MgZnTe2 [P-4m2, no. 115] by DFT (LDA) → cell volume per atom 30.1 Å³/atom